With r²SCAN+U+rVV10, we obtain for Rb2CrSnBr6 (space group I4/mmm) an average partial charge on rubidium by Bader partitioning of 0.89 e, an average partial charge on chromium by Bader partitioning of 1.25 e, an average partial charge on tin by Bader partitioning of 1.22 e and an average partial charge on bromine by Bader partitioning of -0.71 e.